First-principles data

| formula | symmetry | theory | result | experiment |
|---|---|---|---|---|
| NiCO3 | R-3c, no. 167 | r2SCAN+U | formation energy per atom -1.5 eV atom⁻¹ | formation enthalpy = -680 kJ/mol (298 K) |
| Ga3AlO3 | P-1 | r²SCAN | formation energy per atom -1.9 eV atom⁻¹ | - |
| Sc(BrO3)(SeO4) | P3, no. 143 | r²SCAN | crystal density 3.22 g/cm^3; cohesive energy per atom 3.92 eV atom⁻¹ | - |
| Ti2Mo4In | I4/mmm, no. 139 | the learned potential PET-MAD, at its own relaxed structure and not DFT's | volume after relaxation with a machine learning potential 16.65 A^3/atom; MLIP formation energy (MLIP-relaxed structures) -0.137 eV atom⁻¹; machine-learned force field energy above the hull of competing phases at MLFF-optimised geometries 56 meV per atom | - |
| CuPtS2 | Pmmm | the learned potential PET-MAD, at its own relaxed structure and not DFT's | volume after relaxation with a machine learning potential 18.18 A^3/atom; MLIP formation energy (MLIP-relaxed structures) -0.344 eV atom⁻¹; machine-learned force field energy above the hull of competing phases at MLFF-optimised geometries 67 meV per atom | - |
| CaAl4As4S | Pmn21 | r²SCAN | cell volume per atom 23 A^3/atom | - |
| SrIr2O5 | P-1, no. 2 | r²SCAN | formation energy per atom -1.4 eV atom⁻¹ | - |
| Ba2V3(PF6)F18 | P1 | HSE06 | magnetic moment per atom 0.0 μB per atom | - |
| Na2MgF4 | I4/mmm, no. 139 | r2SCAN+rVV10 | cell volume per atom 12 A^3/atom | - |
| Co8Ni3Pt5(114) slab | P4/mmm, no. 123 | r²SCAN | work function 5.0 eV | - |
| C21N(001) slab | P-1, no. 2 | r2SCAN+rVV10 | ionization energy 3.7 eV | - |
| Ge2O3(TeO3) | P31m, no. 157 | r²SCAN | crystal density 6.13 g/cm^3; energy above the lowest-energy combination of other phases 113 meV per atom; cohesive energy per atom 4.47 eV atom⁻¹ | - |